{"compound": "Sn-alloyed CaTiO3 perovskite with 3 Sn on the Ti sublattice per 8 formula units", "system": "one special quasirandom structure, stress-free, space group P1, pseudo-cubic axes ordered a ≤ b ≤ c", "method": "PBEsol", "remark": "the same calculation in PBEsol on the r2SCAN+rVV10 structure missed its lab check", "electronic dielectric constant along a": 5.27, "high-frequency dielectric constant along b": 5.28, "high-frequency relative permittivity parallel to the c axis": 5.19}
{"compound": "rutile TiO2 with 4 Ta for Ti and 1 Ti vacancy in 16 formula units", "system": "lowest arrangement found, stress-free, space group C2, the ideal rutile cell's axes a ≤ b", "method": "PBEsol", "remark": "the same calculation in PBEsol on the r2SCAN+rVV10 structure missed its lab check; the rutile cell can't hold a distortion that may lower it", "electronic dielectric constant along a": 6.59, "high-frequency dielectric constant along b": 6.59, "high-frequency relative permittivity parallel to the c axis": 7.54}
{"compound": "perovskite SrTiO3", "system": "(001) film at +1% biaxial strain, space group Ima2, pseudocubic axes a ≤ b", "method": "LDA", "remark": "the same calculation in PBEsol on the r2SCAN+rVV10 structure missed its lab check; its symmetry isn't settled", "electronic dielectric constant along a": 6.11, "high-frequency dielectric constant along b": 6.11, "high-frequency relative permittivity parallel to the c axis": 6.29}
{"compound": "rutile cell of 8 TiO2 formula units with substitution of 2 Sc for Ti and 2 F for O", "system": "lowest-energy configuration in the search, zero-stress geometry, symmetry P1, a ≤ b along the parent rutile axes", "method": "LDA", "remark": "the same calculation in PBEsol on the r2SCAN+rVV10 structure missed its lab check", "electronic dielectric constant along a": 5.88, "high-frequency dielectric constant along b": 5.87, "high-frequency relative permittivity parallel to the c axis": 6.70}
{"compound": "a (110) superlattice of rock-salt SrO and BaO", "system": "2 and 1 cation planes in turn, stress-free, space group Immm, pseudocubic axes a ≤ b", "method": "LDA", "remark": "the same calculation in PBEsol on the r2SCAN+rVV10 structure missed its lab check", "electronic dielectric constant along a": 4.03, "high-frequency dielectric constant along b": 4.03, "high-frequency relative permittivity parallel to the c axis": 4.06}
{"compound": "rutile TiO2 with 2 Al for Ti and 1 Mo for Ti in 8 formula units", "system": "lowest arrangement found, stress-free, space group Imm2, the ideal rutile cell's axes a ≤ b", "method": "PBEsol", "remark": "the same calculation in PBEsol on the r2SCAN+rVV10 structure missed its lab check", "electronic dielectric constant along a": 6.02, "high-frequency dielectric constant along b": 6.02, "high-frequency relative permittivity parallel to the c axis": 6.87}
{"compound": "perovskite SrTiO3 with 2 La for Sr and 2 Sc for Ti in 8 formula units", "system": "one quasi-random cell, stress-free, space group Cc, pseudocubic axes a ≤ b ≤ c", "method": "PBEsol", "remark": "the same calculation in PBEsol on the r2SCAN+rVV10 structure missed its lab check; its symmetry isn't settled", "electronic dielectric constant along a": 5.64, "high-frequency dielectric constant along b": 5.64, "high-frequency relative permittivity parallel to the c axis": 5.64}
{"compound": "periodic (111) heterostructure of alternating B1-phase SrO and BaO layers", "system": "stress-free R-3m phase, 1/1 cation-plane repeat, referred to the pseudocubic cell with a ≤ b ≤ c", "method": "PBEsol on r²SCAN+rVV10 geometries", "remark": "this method missed its lab check", "electronic dielectric constant along a": 4.12, "high-frequency dielectric constant along b": 4.12, "high-frequency relative permittivity parallel to the c axis": 4.12}
{"compound": "rutile TiO2 with 1 Ta for Ti and 1 N for O in 16 formula units", "system": "lowest arrangement found, stress-free, space group Cm, the ideal rutile cell's axes a ≤ b", "method": "PBEsol on r²SCAN+rVV10 geometries", "remark": "this method missed its lab check", "electronic dielectric constant along a": 7.38, "high-frequency dielectric constant along b": 7.38, "high-frequency relative permittivity parallel to the c axis": 8.77}
{"compound": "Sn-alloyed SrTiO3 perovskite with 5 Sn on the Ti sublattice per 8 formula units", "system": "one special quasirandom structure, stress-free, space group P1, pseudo-cubic axes ordered a ≤ b ≤ c", "method": "PBEsol", "remark": "the same calculation in PBEsol on the r2SCAN+rVV10 structure missed its lab check", "electronic dielectric constant along a": 4.81, "high-frequency dielectric constant along b": 4.81, "high-frequency relative permittivity parallel to the c axis": 4.87}
{"compound": "rutile TiO2 with 2 Al for Ti and 1 O vacancy in 8 formula units", "system": "lowest arrangement found, (001) film at 0% biaxial strain, space group Cm, the ideal rutile cell's axes a ≤ b", "method": "LDA", "remark": "the same calculation in PBEsol on the r2SCAN+rVV10 structure missed its lab check", "electronic dielectric constant along a": 5.63, "high-frequency dielectric constant along b": 5.63, "high-frequency relative permittivity parallel to the c axis": 6.55}
{"compound": "(110)-oriented SrTiO3/CaZrO3 perovskite superlattice", "system": "1 and 1 cation planes in turn, stress-free, space group Ccc2, pseudocubic axes a ≤ b", "method": "PBEsol", "remark": "the same calculation in PBEsol on the r2SCAN+rVV10 structure missed its lab check", "electronic dielectric constant along a": 5.10, "high-frequency dielectric constant along b": 5.10, "high-frequency relative permittivity parallel to the c axis": 4.82}